Compound & Method & W$_{sep}$ [J/m^2] & Minimum interfacial distance [Å] & Interface dipole potential [eV] \\
\hline
Ge$_{2}$As$_{2}$Te$_{5}$ (0001)/Sr$_{4}$P$_{2}$O (001) junction & r²SCAN+rVV10 & 0.55 & 3.39 & 1.12 \\